{"formula": "Ni2Pt2Al5Si3", "sg": "Fmm2", "xc": "LDA", "density of electronic states g(E) within roughly 0.4 eV on either side of the Fermi level [states/eV per atom]": 0.322}
{"formula": "W5Te8", "sg": "C2/m", "xc": "r2SCAN+rVV10", "density of electronic states g(E) within roughly 0.4 eV on either side of the Fermi level [states/eV per atom]": 0.524}
{"formula": "W5Mo7", "sg": "P2/m", "case": "ε_biax = -2% in the (001) plane", "xc": "r²SCAN", "remark": "doubtful", "density of electronic states g(E) within roughly 0.4 eV on either side of the Fermi level [states/eV per atom]": 0.501}
{"formula": "In5AlP3Sb3", "sg": "Amm2", "case": "+1.6% uniaxial strain along [010]", "xc": "LDA", "density of electronic states g(E) within roughly 0.4 eV on either side of the Fermi level [states/eV per atom]": 0.387}